Within DFT-r2SCAN, lanthanum gadolinium oxide (La$_6$Gd$_2$O$_{11}$) (P6$_3$/mmc, No. 194) is found to have a formation energy per atom of -3.53 eV/atom.
Within DFT-r2SCAN, TaIrSn (F-43m) is found to have a cell volume per atom of 19.8 Å3/atom.
hafnium nickel nitride (HfNi$_2$N) (I4/mmm, No. 139) was studied in DFT-r2SCAN, where its cell volume per atom equals 11.8 Å3/atom.
Within r²SCAN+DMFT at 600 K with a fixed double counting, Co$_4$(CN$_2$)N$_3$ (P$\bar{4}$m2, No. 115) (double counting: fixed, bands: r2scan, kelvin: 600) is found to have a magnetic-ion contribution to the states at the poorer edge of the DMFT gap (0 if there is no gap or a wide band sets it) of 0.00 %.
Within r²SCAN+U, nickel hafnium oxide (NiHf$_2$O$_5$) (Cmcm, No. 63) is found to have a mass per unit volume of 9.01 g/cc and a decomposition energy ΔE$_d$ (compound minus competing phases) of 323 meV/atom.
manganese gallium silicide (MnGaSi) (P4/nmm, No. 129) was studied in DFT-r2SCAN, where its cell volume per atom equals 12.1 Å3/atom.
Ga2Si (Pmma) was studied in DFT-r2SCAN, where its cell volume per atom equals 18.7 Å3/atom.
K$_5$SiN$_3$ (P2$_1$/m, No. 11) was studied in DFT-r2SCAN, where its magnetic moment per atom equals 0.00 μ_B/atom.
barium lutetium bismuth oxide (Ba$_{12}$Lu$_5$Bi$_9$O$_{42}$) (C2/m, No. 12) was studied in r²SCANh, where its formation energy per atom equals -2.31 eV/atom.
Within DFT-r2SCAN, K$_3$Na(SeS)(CO$_3$) (P3m1, No. 156) is found to have a magnetic moment per atom of 0.00 μ_B/atom.
Within r²SCAN+U, nickel chromium oxide (NiCrO$_3$) (P$\bar{1}$, No. 2) is found to have a formation energy per atom of -1.71 eV/atom.
Ge2O(BO3)2 (C2) was studied in DFT-r2SCAN, where its formation energy per atom equals -2.08 eV/atom.
Ag3GaSiO5 (P2/c) was studied in DFT-r2SCAN, where its cell volume per atom equals 13.3 Å3/atom.
The (110) surface of PH4Br (P4/nmm) was studied in r²SCAN+rVV10, where its surface energy σ equals 0.40 J m⁻².
beta-Ca$_3$N$_2$ was studied in DFT-r2SCAN, where its cell volume per atom equals 18.1 Å3/atom.
Within r²SCAN+rVV10, zirconium platinum antimonide (Zr$_2$PtSb$_4$) (P2$_1$/m, No. 11) is found to have a mass per unit volume of 8.98 g/cc, a decomposition energy ΔE$_d$ (compound minus competing phases) of 89 meV/atom, a cohesive energy (E$_{coh}$) of 4.85 eV/atom and a Fermi-level density of states of 0.32 per eV per atom.
the W-Cr-Tc compound WCrTc$_2$ (Fm$\bar{3}$m, No. 225) was studied in DFT-r2SCAN, where its cell volume per atom equals 14.4 Å3/atom.
Within DFT-r2SCAN, scandium nickel silicide (Sc$_2$Ni$_2$Si$_3$) (Cmcm, No. 63) (spin polarisation off) is found to have a cell volume per atom of 14.6 Å3/atom.
Within r²SCAN+U, NiSi$_2$O$_5$ (P1, No. 1) is found to have a cell volume per atom of 14.0 Å3/atom.
Within DFT-r2SCAN, barium yttrium sulfide (Ba$_2$Y$_2$S$_5$) (Pnma, No. 62) is found to have a cell volume per atom of 30.7 Å3/atom.
Sc$_2$Si$_5$Sb$_3$ (P$\bar{1}$, No. 2) was studied in r²SCAN+rVV10, where its magnetic moment per atom equals 0.00 μ_B/atom.
Within DFT-r2SCAN, cesium potassium osmium oxide (Cs$_2$KOsO$_6$) (Fmm2, No. 42) (remark: the magnetic order is undecided) is found to have a maximum atomic magnetic moment μ$_{max}$ of 0.80 Bohr magnetons, a saturation magnetization of 0.06 T and a min(E$_{non}$-FM) − E$_{FM}$ of 0.0 meV per magnetic atom.
Within r²SCAN+rVV10, Nb4Mn8AlSn3 (Pm-3m) is found to have a maximum atomic magnetic moment μ$_{max}$ of 3.44 Bohr magnetons, a saturation magnetization of 1.00 T, an unsigned degree of spin polarisation at E$_F$ of 34 % and a min(E$_{non}$-FM) − E$_{FM}$ of 155 meV per magnetic atom.
BiRuTcO6 (P312) was studied in DFT-r2SCAN, where its magnetic moment per atom equals 0.00 μ_B/atom.
Within DFT-HSE06, terbium hydride (TbH$_3$) (Pmmn, No. 59) (remark: 4f levels left out) is found to have a calculated direct gap E$_g$^dir of 1.84 eV.
Sc2CrMoN5 (P-1) was studied in DFT-r2SCAN, where its formation energy per atom equals -1.20 eV/atom.
Within DFT-r2SCAN, BeCN$_2$ (Pca2$_1$, No. 29) is found to have a formation energy per atom of -0.56 eV/atom.
Within DFT-r2SCAN, Mn2RhIr (Cmmm) is found to have a cell volume per atom of 13.6 Å3/atom.
Within DFT-r2SCAN, SrMn$_2$Co$_2$Al$_2$Si$_2$ (P4mm, No. 99) is found to have a magnetic moment per atom of 0.00 μ_B/atom.
Mg4BeSi5F30 (R-3) was studied in G0W0 with the Bethe-Salpeter equation (from r²SCAN), where its calculated G0W0+BSE optical gap equals 12.12 eV and its calculated E$_b$ of the optical-gap exciton equals 1.52 eV.
Mn2SiO5 (I41/a) was studied in DFT-r2SCAN, where its maximum atomic magnetic moment μ$_{max}$ equals 3.22 Bohr magnetons, its saturation magnetization equals 0.00 T and its min(E$_{non}$-FM) − E$_{FM}$ equals -52 meV per magnetic atom.
Within r²SCAN+rVV10, yttrium gold phosphide (YAu$_3$P$_2$) (Ibam, No. 72) is found to have a magnetic moment per atom of 0.00 μ_B/atom.